Compound & Case & Method & Remark & Result \\
\hline
initially clean a-HfO$_{2}$ carrying 10.0 HF per square nanometre & recoil ejection of H from the surface, kick along the outward normal to the H atom, which has 1 H-F bond to the surface and lies 2.12 Å below the highest atom, 1.19 nm² cell at 0 K & RPBE on r²SCAN geometries & not checked against measurements; a learned potential made the glass & frozen-geometry removal energy E$_{rem}$ of neutral H 5.44 eV \\
Cl-Si(111) with one Si-Cl bond on each topmost Si atom & recoil ejection of Si from the surface, kick along the outward normal to the Si atom, which has 4 Si-Si bonds to the surface and lies 2.83 Å below the highest atom, 1.15 nm² cell at 0 K & PBEsol on r²SCAN geometries & the same calculation in r2SCAN missed its lab check on differences between elements' cohesive energies & frozen-geometry removal energy E$_{rem}$ of neutral Si 8.88 eV \\